First-principles data

Crystal & Case & Theory & Remark & Result \\
\hline
ZrO2:(Mg,Ta) in the polar Pca2₁ phase, on 6.25% and 12.5% of cation sites respectively & zero external stress, random alloy modelled by one Zr26Ta4Mg2O64 SQS & r²SCAN+rVV10 & not checked against measurements & direction-averaged optical permittivity 5.05 \\
amorphous InGaZnO4 with 6.9 OH per nm² & C atom (in C4H13N2OSn; bonded to 3 H and N; C-N 1.46 Å; one of 2 alike) of the adsorbed product of the step O-Sn(NMe2)3* + H2O → O-Sn(NMe2)2(OH)* + HNMe2 (earlier: Sn(NMe2)4 binds at O-H and loses NMe2 as HNMe2), coverage 0.86 per nm² & r²SCAN ΔSCF on r²SCAN+rVV10 geometries & not checked against measurements; one small patch, and a learned potential made the glass; the surface is metastable, as it has a lower form; the product may have lower forms & C 1s core-electron binding energy shift (ΔCEBE) relative to C attached to 3 H and one N in gaseous Sn(N(CH3)2)4 -1.33 eV; ΔBE_initial(C 1s) vs. C bonded to 3 H and N in Sn(NMe2)4(g) -0.55 eV; ΔBE_FS(C 1s) vs. C bonded to 3 H and N in gas-phase Sn(N(CH3)2)4 -0.78 eV \\
ferroelectric orthorhombic hafnium oxide & Al incorporated on the Hf sublattice neighboring Sc incorporated on the Hf sublattice, charge -1, spin 1/2, about C1 symmetry, nucleus: Al with 6 O at 1.91 to 2.03 Å, part of the defect, 1.91 Å from the atom with the most spin & HSE06 hybrid DFT & this charge is never the stable one; the electron may be partly the host's own & aluminum-27 nuclear quadrupole coupling eQV_zz/h -4.23 MHz; asymmetry parameter η 0.65; ∫(ρ↑ − ρ↓) dV over the atom's Voronoi cell -0.010 electrons; atomic s spin population ρ_s (PAW sphere) -0.003 electrons; local p-channel spin population (PAW-sphere projection) -0.005 electrons; N_d↑ − N_d↓ in the atom's PAW sphere -0.001 electrons \\
gaseous Mo(CH3O)Br3 & - & ωB97X-D3(BJ) & - & dipole moment 3.40 D \\